Calculated properties

SCAN+rVV10 run on Mg3Y3Au2Cu [P-62m] (remark: doubtful: it includes the strain energy of another functional's geometry) finished: E_form = -0.72 eV per atom
DFT-r2SCAN run on monoclinic InAl4BP6 [Cm, No. 8] finished: mh* (harmonic average over directions) = 0.340 m0
vdW-DF-cx run on D019 trititanium aluminide, Fe on the Ti site, 1 of 18 replaced (remark: doubtful: the moment doesn't fit the electron count, so bands are partly filled on this k-mesh) finished: M_tot per cell = 3.243 μ_B, largest on-site spin moment = 2.264 μ_B
DFT-PBEsol run on orthorhombic TiIr2Al8 [Immm, No. 71], Au on the Ir site, 1 of 6 replaced finished: ΔE_sub = 1.21 eV
vdW-DF-cx run on orthorhombic NiAl2 [Immm, No. 71], (100) surface plane, 7.8 Å thick film finished: electronic DOS in a window of about ±0.2 eV centered on the Fermi energy = 0.323 states/eV per atom
DFT-PBEsol run on beta1-Cu3Al [Fm-3m, No. 225], Hg on the Al site, 1 of 8 replaced finished: ΔE_sub = 1.27 eV
DFT-r2SCAN run on monoclinic Ni5O8 [C2/m, No. 12], (100) surface plane, 4.5 Å thick film (remark: not the ground state) finished: surface energy = 0.75 J/m²
DFT-PBEsol run on CsAu2F7 [C2/c], (001) surface, 6.3 Å film finished: calculated smallest direct gap = 2.142 eV
DFT-r2SCAN run on tetragonal LaAuN [P4/nmm, No. 129], (100) surface plane, 7.3 Å thick film finished: calculated electronic band gap = 0.00 eV
HISS run on MoNbAs3 [C2/m], neutral Mo-on-Nb antisite, 30-atom cell finished: electronic DOS in a window of about ±0.4 eV centered on the Fermi energy = 0.344 states/eV per atom
HISS+SOC run on ThNiAl [P-62m], (10-10) surface, 18.0 Å film finished: calculated electronic band gap = 0.00 eV
PET-MAD-S 1.6 (machine-learned potential) run on orthorhombic YPdGa [Pnma, No. 62] finished: E_form = -0.97 eV per atom
r²SCAN+rVV10 run on orthorhombic Hf2TiNi4Ge4 [Immm, No. 71], neutral Hf vacancy, 33 atoms per supercell finished: electronic DOS in a window of about ±0.4 eV centered on the Fermi energy = 0.507 states/eV per atom
DFT-PBEsol run on rhombohedral CsYIn2Cl6 [R3, No. 146], neutral Y-on-In antisite defect (site 2 of 2), 30 atoms per supercell finished: M_tot per cell = 2.001 μ_B, largest on-site spin moment = 0.441 μ_B
DD-r²SCANH run on orthorhombic dimagnesium silicate [Cmc21, No. 36] finished: calculated largest spacing between adjacent energy levels near the Fermi level = 8.794 eV, calculated energy gap between occupied and unoccupied states = 8.794 eV [lab value: Mg2SiO4 (forsterite, Pnma): band gap 8.8 eV (298 K, approximate value)]
SOGGA run on triclinic AgGaBr2I2 [P1, No. 1], neutral Ga-on-Ag antisite defect, 30-atom supercell, referenced to the pure elements (remark: doubtful: it includes the strain energy of another functional's geometry) finished: defect formation energy = 0.02 eV